At the LDA level, PbCd$_{2}$SeTe$_{2}$ (P3m1) (at 1 GPa) (remark: doubtful: the result may owe much to the strain of another method's geometry) shows a m$_{e}$* of 0.16 m₀.
At the r²SCAN level, PtSeO4 (Cmcm) (at 2.5 GPa) shows a m$_{e}$* of 0.50 m₀.